DFT results

Within DFT-LDA, W3Ta2MoB2P2 (space group Pm) (remark: doubtful: it includes the strain energy of another functional's geometry) is found to have an enthalpy of mixing ΔH_mix from the Amm2 end members W3Mo3B2P2 and W3Ta3B2P2 of -5.927 meV/atom.

Within DFT-LDA, W3TaMo2B2P2 (space group Pm) (remark: doubtful: it includes the strain energy of another functional's geometry) is found to have an enthalpy of mixing ΔH_mix from the Amm2 end members W3Mo3B2P2 and W3Ta3B2P2 of 8.199 meV/atom.